Calculated properties

Task: estimate the PET-OMat-S+D3(BJ) (machine-learned potential) result for cubic Al4Sb3As in P-43m.
Answer: ΔE_f -0.13 eV/atom

Q: What does PET-MAD-S 1.6 (machine-learned potential) give for cubic MoIrGe in F-43m?
A: The ΔE_f is -0.16 eV/atom.

Task: estimate the RPA@PBEsol result for tetragonal Ti2CoH2 in I4/mmm (remark: doubtful: it includes the strain energy of another functional's geometry).
Answer: ΔE_f -0.39 eV/atom

Q: What does HSE06 give for orthorhombic As2Te5 in Fdd2 (remark: doubtful: it includes the strain energy of another functional's geometry)?
A: The ΔE_f is 0.07 eV/atom.

Q: What does PBEsol+D3(BJ) give for tetragonal Hg5SSe4 in I-4 (remark: doubtful: it includes the strain energy of another functional's geometry)?
A: The ΔE_f is -0.14 eV/atom.

Q: What does RPA@r2SCAN give for rhombohedral HgSbAs in R3m (remark: doubtful: it includes the strain energy of another functional's geometry)?
A: The ΔE_f is 0.09 eV/atom.

Q: What does vdW-DF2 give for LiCuInAlS4 in I-4?
A: The ΔE_f is -1.10 eV/atom.

Task: estimate the LDA result for tetragonal Ti6FeRuRh4 in I4/mmm (remark: doubtful: it includes the strain energy of another functional's geometry).
Answer: ΔE_f -0.70 eV/atom

Task: estimate the vdW-DF3-opt1 result for monoclinic Rb2CsKAg4Te4 in C2/m (remark: doubtful: it includes the strain energy of another functional's geometry).
Answer: ΔE_f -0.65 eV/atom

Task: estimate the HSE06 result for cubic Zr3Si in Pm-3n.
Answer: ΔE_f -0.34 eV/atom
When Zr3Si (P42/n) is measured, the formation enthalpy is -52 kcal/mol (single crystal, 298.15 K).

Q: What does PBEsol give for monoclinic CaCdZnS3 in Cm?
A: The ΔE_f is -1.09 eV/atom.

Task: estimate the PET-MAD-S 1.6 (machine-learned potential) result for tetragonal TaNb2Si2 in P4/mbm.
Answer: ΔE_f -0.71 eV/atom

Task: estimate the RPA@PBEsol result for orthorhombic Nb2BC in Amm2 (remark: doubtful: it includes the strain energy of another functional's geometry).
Answer: ΔE_f -0.40 eV/atom

Task: estimate the r²SCAN result for tetragonal ZrNbCN in P4/mmm.
Answer: ΔE_f -1.29 eV/atom

Q: What does PBEsol give for HfRuFeAl in F-43m?
A: The ΔE_f is -0.52 eV/atom.

Task: estimate the r²SCAN result for Ag2HfZn3 in P4/mmm.
Answer: ΔE_f -0.10 eV/atom

Q: What does PBEsol give for orthorhombic Ca3SiO in Imma?
A: The ΔE_f is -1.54 eV/atom.

Task: estimate the HSE06 result for CaZrNb2B8 in Immm.
Answer: ΔE_f -0.77 eV/atom

Q: What does r²SCAN give for rhombohedral In7As3Sb4 in R3m?
A: The ΔE_f is -0.28 eV/atom.

Q: What does vdW-DF-cx give for IrPd2NiGe2 in P-4m2?
A: The ΔE_f is -0.35 eV/atom.

Task: estimate the HSE06 result for orthorhombic K2EuCdBiSb in I212121.
Answer: ΔE_f -0.67 eV/atom

Task: estimate the PBEsol result for tetragonal Ca2MgF6 in I4/mmm.
Answer: ΔE_f -3.65 eV/atom

Q: What does MACE-MPA-0 (machine-learned potential) give for AlB2-type BaGa2?
A: The ΔE_f is -0.48 eV/atom.

Q: What does PET-MAD-S 1.6 (machine-learned potential) give for orthorhombic CdMg2Se3 in Immm?
A: The ΔE_f is -1.18 eV/atom.